{"compound": "HfTi2InC", "space_group": "P4/mmm", "method": "r2SCAN meta-GGA", "electrons per atom (filled shells, Hf 5d)": 3.1, "band centre from the Fermi level (filled shells, Hf 5d) [eV]": -2.78, "electrons per atom (filled shells, Ti 3d)": 2.8, "band centre from the Fermi level (filled shells, Ti 3d) [eV]": -2.03, "electrons per atom (filled shells, In 5s)": 1.1, "band centre from the Fermi level (filled shells, In 5s) [eV]": -6.68}
{"compound": "Ba2MgAu3Sb4", "space_group": "P-4m2", "method": "r²SCAN+rVV10", "electrons per atom (filled shells, Sb 5p)": 4.1, "band centre from the Fermi level (filled shells, Sb 5p) [eV]": -3.28}
{"compound": "TbPtGe", "space_group": "Pnma", "method": "r2SCAN meta-GGA", "electrons per atom (filled shells, Ge 4p)": 3.0, "band centre from the Fermi level (filled shells, Ge 4p) [eV]": -3.26}
{"compound": "CrRu5Ga4", "space_group": "P4/mmm", "method": "r2SCAN meta-GGA", "electrons per atom (filled shells, Cr 3d)": 4.9, "band centre from the Fermi level (filled shells, Cr 3d) [eV]": -2.39, "electrons per atom (filled shells, Ru 4d)": 7.4, "band centre from the Fermi level (filled shells, Ru 4d) [eV]": -2.31, "electrons per atom (filled shells, Ga 4s)": 0.9, "band centre from the Fermi level (filled shells, Ga 4s) [eV]": -7.54}
{"compound": "Ti3Nb2Pd", "space_group": "P4/mmm", "method": "r2SCAN meta-GGA", "electrons per atom (filled shells, Ti 3d)": 2.8, "band centre from the Fermi level (filled shells, Ti 3d) [eV]": -1.43, "electrons per atom (filled shells, Nb 4d)": 4.5, "band centre from the Fermi level (filled shells, Nb 4d) [eV]": -1.62, "electrons per atom (filled shells, Pd 4d)": 9.2, "band centre from the Fermi level (filled shells, Pd 4d) [eV]": -3.91}
{"compound": "VNiRh2", "space_group": "R-3m", "method": "r2SCAN meta-GGA", "electrons per atom (filled shells, V 3d)": 3.8, "band centre from the Fermi level (filled shells, V 3d) [eV]": -2.47, "electrons per atom (filled shells, Ni 3d)": 8.8, "band centre from the Fermi level (filled shells, Ni 3d) [eV]": -2.13, "electrons per atom (filled shells, Rh 4d)": 8.2, "band centre from the Fermi level (filled shells, Rh 4d) [eV]": -3.38}
{"compound": "Ta2NiGe", "space_group": "P21/m", "method": "r2SCAN meta-GGA", "electrons per atom (filled shells, Ta 5d)": 4.1, "band centre from the Fermi level (filled shells, Ta 5d) [eV]": -2.45, "electrons per atom (filled shells, Ni 3d)": 8.7, "band centre from the Fermi level (filled shells, Ni 3d) [eV]": -2.55, "electrons per atom (filled shells, Ge 4s)": 1.3, "band centre from the Fermi level (filled shells, Ge 4s) [eV]": -9.87}
{"compound": "Rb2CoMnS4", "space_group": "Fddd", "method": "r²SCAN+rVV10", "electrons per atom (filled shells, S 3p)": 4.8, "band centre from the Fermi level (filled shells, S 3p) [eV]": -3.19}
{"compound": "V3MnAl2", "space_group": "P4mm", "method": "r2SCAN meta-GGA", "electrons per atom (filled shells, V 3d)": 4.0, "band centre from the Fermi level (filled shells, V 3d) [eV]": -1.48, "electrons per atom (filled shells, Mn 3d)": 5.7, "band centre from the Fermi level (filled shells, Mn 3d) [eV]": -2.65, "electrons per atom (filled shells, Al 3p)": 2.5, "band centre from the Fermi level (filled shells, Al 3p) [eV]": -3.01}
{"compound": "C8H18N4O6", "space_group": "P21/c", "method": "r²SCAN+rVV10", "electrons per atom (filled shells, N 2p)": 3.6, "band centre from the valence band top (filled shells, N 2p) [eV]": -4.57}
{"compound": "Ta4BP", "space_group": "P4/mcc", "method": "r2SCAN meta-GGA", "electrons per atom (filled shells, Ta 5d)": 4.0, "band centre from the Fermi level (filled shells, Ta 5d) [eV]": -2.91, "electrons per atom (filled shells, B 2p)": 2.6, "band centre from the Fermi level (filled shells, B 2p) [eV]": -3.89, "electrons per atom (filled shells, P 3p)": 3.4, "band centre from the Fermi level (filled shells, P 3p) [eV]": -5.84}
{"compound": "La3PtBi", "space_group": "Cmcm", "method": "r²SCAN+rVV10", "electrons per atom (filled shells, Bi 6s)": 1.6, "band centre from the Fermi level (filled shells, Bi 6s) [eV]": -10.76, "electrons per atom (filled shells, Bi 6p)": 3.6, "band centre from the Fermi level (filled shells, Bi 6p) [eV]": -2.29}
{"compound": "Ni5(Se2O5)2(HSeO3)2Cl4", "space_group": "C2/c", "method": "r²SCAN+U", "electrons per atom (filled shells, Cl 3p)": 5.6, "band centre from the valence band top (filled shells, Cl 3p) [eV]": -1.53, "electrons per atom (filled shells, O 2p)": 4.9, "band centre from the valence band top (filled shells, O 2p) [eV]": -3.52}
{"compound": "CsKHfO3", "space_group": "Cmcm", "method": "r2SCAN meta-GGA", "electrons per atom (filled shells, O 2p)": 5.1, "band centre from the valence band top (filled shells, O 2p) [eV]": -1.28}
{"compound": "Tl2Cu2ThSe4", "space_group": "C2/m", "method": "r²SCAN+rVV10", "electrons per atom (filled shells, Th 5f)": 0.7, "band centre from the valence band top (filled shells, Th 5f) [eV]": -1.76, "electrons per atom (filled shells, Se 4p)": 4.6, "band centre from the valence band top (filled shells, Se 4p) [eV]": -2.99}
{"compound": "Y2Co5GaB2", "space_group": "P4/mbm", "method": "r2SCAN meta-GGA", "electrons per atom (filled shells, Ga 4p)": 2.5, "band centre from the Fermi level (filled shells, Ga 4p) [eV]": -2.98, "electrons per atom (filled shells, B 2p)": 2.6, "band centre from the Fermi level (filled shells, B 2p) [eV]": -3.73}